Computed values

Cu$_2$O(100) (native Cu oxide model, 5.6 bridging OH/nm²) vs. a-SiO$_2$ (4.1 OH/nm²), initial uptake of MoCl5 after the inhibitor bis(dimethylamino)dimethylsilane (100 Pa; a layer with a one-molecule gap in each cell wherever it stays), precursor pressure at the surface 10 Pa by transition-state theory on rev-vdW-DF2//r²SCAN+rVV10 (no better than guessing on published processes) (remark: this method missed its lab check on sticking probabilities; first steps on ideal surfaces, not a film's selectivity; one patch of a glass that a learned potential made; the slab has a lower form; this approach missed its lab check on selectivity; uptake on oxidised Cu may be too high) -> orders of magnitude in uptake-rate ratio, oxidized Cu over SiO$_2$, at 250 °C 6.9